{"formula": "orthorhombic perovskite GaGdO3", "xc": "PET-OMat corrected by r2SCAN, by classical dynamics at 300 K", "linear thermal expansion coefficient at 300 K from molecular dynamics with a DFT-corrected potential [ppm/K]": 10.3}
{"formula": "cubic ZrMnF6", "xc": "PET-OMat corrected by r2SCAN, by classical dynamics at 300 K", "linear thermal expansion coefficient at 300 K from molecular dynamics with a DFT-corrected potential [ppm/K]": -4.7}
{"formula": "Li4Ni3CoP4O16", "sg": "Pm", "xc": "PET-OMat corrected by r2SCAN+U, by classical dynamics at 300 K", "linear thermal expansion coefficient at 300 K from molecular dynamics with a DFT-corrected potential [ppm/K]": 16.5}
{"formula": "Co2P5O16", "sg": "P2/c", "xc": "PET-OMat corrected by r2SCAN+U, by classical dynamics at 300 K", "linear thermal expansion coefficient at 300 K from molecular dynamics with a DFT-corrected potential [ppm/K]": 6.8}
{"formula": "CoNb2P6O21", "sg": "P21/c", "xc": "PET-OMat corrected by r2SCAN+U, by classical dynamics at 300 K", "linear thermal expansion coefficient at 300 K from molecular dynamics with a DFT-corrected potential [ppm/K]": 11.4}
{"formula": "MnPd3O8", "sg": "R-3m", "xc": "PET-OMat corrected by r2SCAN, by classical dynamics at 300 K", "linear thermal expansion coefficient at 300 K from molecular dynamics with a DFT-corrected potential [ppm/K]": 6.6}